Simulation summary

Formula, Case, Theory, Remark, Result
amorphous InGaZnO4, "O atom (bonded to 2 In and 1 Ga; 3.75 Å from the defect) at an O vacancy holding one H (charge -1; as H on metal; the missing O was bonded to 3 In; nearest metals In at 1.7 Å, In at 1.8 Å, In at 2.2 Å, Zn at 3.1 Å and In at 3.2 Å)", LAK on r²SCAN geometries, "such values missed their lab check; a learned potential made the glass; it may ionize in a larger cell; metals trap two of the electrons, and in HSE06 such forms are almost never as stable as charge +1", ¹⁷O quadrupole coupling constant (C_Q) 5.51 MHz
α-cristobalite SiO2(101) with 2.4 OSiMe3 and 2.4 OH per nm², "band of the symmetric C-H stretch of CH3 bonded to Si (the higher in wavenumber of 2 such; 2 modes per cell) at the reacting site after the step O-H* + HfCl4 → O-HfCl3* + HCl, 1.6 nm² cell", r²SCAN+rVV10, not checked against measurements; one of several forms of this termination; the product may have lower forms, surface-normal component of the infrared intensity per cell 3.2 km/mol
gas-phase ion-pair formation e⁻ + SbMe2(OiPr) → SbMe(OiPr)⁺ + CH3⁻ + e⁻, -, CCSD(T)//ωB97X-D3(BJ), not checked against measurements, thermochemical threshold Eth(0 K) 9.47 eV
AlN(10-10) surface with every top-layer Al capped by one NH2 and every top-layer N capped by one H, "reaction N-H* + N-Ga(NH2)2* → (N)2Ga(NH2)* + NH3 (condensation; following N-H* + GaMe3 → N-GaMe2* + CH4 and then N-GaMe2* + NH3 → N-GaMe(NH2)* + CH4 and then N-GaMe(NH2)* + NH3 → N-Ga(NH2)2* + CH4; the grafted Ga is bonded to one N and one NH2 of the surface), 0.93 nm² cell", RPBE//r²SCAN+rVV10, not checked against measurements, "reaction energy with products at infinite separation 1.20 eV; ΔE_rxn (separated products, best site found) 0.73 eV; E_rxn, adsorbed final state, no desorption 0.40 eV; desorption energy of the gaseous product 0.80 eV"
"sphalerite-type GaN with Mg and Ge occupying 12.5% and 12.5% of the cation sublattice, respectively", "stress-free, one quasi-random Ga36Mg6Ge6N48 cell", r²SCAN+rVV10, -, volume per cation 22.84 Å^3
CH3CH(CH3)OH* → CH3CH(CH3)O* + H* on Mo(110) precovered with 5.3 Br/nm², 1.12 nm² cell, harmonic transition-state theory on RPBE//rev-vdW-DF2, "the layer rearranges into a higher form than its reference, and a lower one may exist; may be too fast, as any rise to the separated fragments isn't counted; the reactant is unbound in this method, so this means little", "log10(k1/s⁻¹), forward step, T = 200 °C 9.6; log10(k1/s⁻¹), forward step, T = 300 °C 10.3; log10(k1/s⁻¹), forward step, T = 400 °C 10.7"
non-crystalline In–Ga–Zn oxide with [In]:[Ga]:[Zn] = 5:1:6, "O atom (bonded to 2 In, 1 Ga and 1 Zn; 2.88 Å from the defect) at an O vacancy holding one H (charge +1; as H on metal; the missing O was bonded to 3 In; nearest metals In at 2.1 Å, In at 2.3 Å, In at 2.5 Å, Zn at 3.4 Å and In at 3.5 Å)", LAK on r²SCAN geometries, such values missed their lab check; a learned potential made the glass, ¹⁷O quadrupole coupling constant (C_Q) 3.46 MHz
reaction Rh(acac)(cod)* + O* → Rh(CH3C(O)CHC(CH2)O)(cod)* + OH* on Rh(100), "acac: acetylacetonate, cod: 1,5-cyclooctadiene", rev-vdW-DF2, this method missed its lab check, Ea relative to separately adsorbed reactants 0.96 eV
adsorbed SiH2I2 on the mixed Ru/Si-terminated (110) surface of CsCl-type RuSi with a precoverage of 7.2 Cl atoms per nm², 0.97 nm² cell, rev-vdW-DF2, "this method missed its lab check on clean surfaces; the layer rearranges into a higher form than its reference, and a lower one may exist; an adsorbed state may be short-lived; it may split as it lands; it binds differently on the clean surface", change in E_ads with respect to the pristine surface (positive = less strongly bound) 1.15 eV
fluorinated α-Al2O3 (0001) surface with an F coverage of 10.2 nm⁻², "reaction Al(CH3COO)* + 2 F* → Al vacancy + AlF2(CH3COO)(g) at a top Al atom (originally bonded to 3 F and 3 O), in a rebuilt form of the surface, 1.37 nm² cell", rev-vdW-DF2//r²SCAN+rVV10, "not checked against measurements; the surface has many rebuilt forms, and lower ones may exist", energy to desorb the etch product 4.89 eV
interstitial H near the interface of amorphous SiO2 on β-Ga2O3(-201), "1.5 Å into the amorphous SiO2 from interface 2, bonded to 1 O at charge +1, bonded to 1 Ga at charge -1, Fermi level at the VBM of β-Ga2O3, against H2 molecules", HSE06, "one site in one model; the H stays a proton, with its electrons on the stack's own atoms; not checked against measurements", defect formation energy in charge state 0 1.11 eV
wurtzite Al0.67Sc0.33N with 8.33% Ca and 8.33% Ti on the cation sublattice, "stress-free, one quasi-random Al24Sc16Ti4Ca4N48 cell", r²SCAN+rVV10, -, effective coordination number of Al 3.9; average bond length lav of Al 1.910 angstrom; effective coordination number of Sc 4.0; average bond length lav of Sc 2.089 angstrom; effective coordination number of Ti 3.9; average bond length lav of Ti 1.941 angstrom